DFT results

vacuum-separated ZrO₂ (110) slab containing 4 cation planes and constructed from the nonpolar orthorhombic structure (space group Pbcn), indexed on a 5.0 × 5.6 × 5.2 Å cell, with 2 H2O taken up on each face per 39 Å² cell
functional: PBEsol on r2SCAN+rVV10 geometries
remark: not checked against measurements; the Pbcn crystal isn't quite a minimum; it may have no barrier to the lower form; sensitive to the arrangement of H; only metastable
magnitude of the difference between its faces' vacuum levels: 0.00 eV

freestanding Hf₀.₅Zr₀.₅O₂ membrane with (1̄11) faces and 5 cation layers, derived from the monoclinic P21/c polymorph, Hf and Zr in alternate planes, with 6 H2O taken up on each face per 44 Å² cell
functional: r2SCAN on r2SCAN+rVV10 geometries
remark: not checked against measurements; some molecules are loosely bound and turn easily; sensitive to the arrangement of H
magnitude of the difference between its faces' vacuum levels: 0.04 eV

freestanding HfO₂ membrane with (111) faces and 5 cation layers, derived from the monoclinic P21/c polymorph, with 3 NH3 taken up on each face per 49 Å² cell
functional: PBEsol on r2SCAN+rVV10 geometries
remark: not checked against measurements; sensitive to the arrangement of H
magnitude of the difference between its faces' vacuum levels: 0.01 eV